Computed values

| crystal | case | functional | remark | XPS chemical shift of Al 2p3/2 from the substrate component [eV] |
|---|---|---|---|---|
| amorphous Al2O3 with 7.2 OH groups/nm² | surface Al atom (bonded to 4 O; 3.0 Å below the adsorbate-free surface's top heavy atom) beside reacted Hf(NEtMe)4 (turned into C12H33HfN4 (with H from the slab, on O)), adsorbed at a surface density of 0.45 × 10¹⁴ per cm² | HSE06 ΔSCF on r2SCAN+rVV10 geometries | its lab check passed, but had no case like this; one small patch, and a learned potential made the glass; the surface is metastable, as it has a lower form; other products may be lower | 0.11 |